DFT results

| Compound | Space group | System | Theory | Remark | Result |
|---|---|---|---|---|---|
| BaNiO3 | P63mc | Rh substituting for Ni, 1 in 6 | GAM | - | net spin moment of the cell 1.002 μB; largest spin moment on one atom 0.631 μB |
| InAl5AsSb5 | P3m1 | Ge atom occupying an Al lattice site (site 1 of 5), 1 in 20 | GGA-PBEsol | doubtful: the moment doesn't fit the electron count, so bands are partly filled on this k-mesh | net spin moment of the cell 0.556 μB; largest spin moment on one atom 0.083 μB |
| ZrPdTe4 | P-3m1 | Mo atom occupying a Zr lattice site, 1 in 4 | HSEsol | - | net spin moment of the cell 2.886 μB; largest spin moment on one atom 2.356 μB |
| GeC | P2/m | neutral C monovacancy (site 2 of 2), 32-atom cell | rVV10 | doubtful: the moment doesn't fit the electron count, so bands are partly filled on this k-mesh | net spin moment of the cell 1.099 μB; largest spin moment on one atom 0.351 μB |
| Cd2AlBiO6 | R3 | Ag substituting for Cd (site 2 of 2), 1 in 8 | GGA-PBEsol | - | net spin moment of the cell 1.064 μB; largest spin moment on one atom 0.405 μB |
| Hf3GeO8 | P2/m | neutral Hf monovacancy (site 1 of 2), 24-atom cell | MS-PBEl | - | net spin moment of the cell 4 μB; largest spin moment on one atom 0.722 μB |
| MnTe | I-4m2 | Bi substituting for Te, 1 in 16 | HSE06 | doubtful | net spin moment of the cell 1 μB |
| CuTiO3 | P-1 | neutral Ti antisite on the Cu site, 30-atom cell | mBEEF | doubtful | net spin moment of the cell 0.228 μB; largest spin moment on one atom 0.530 μB |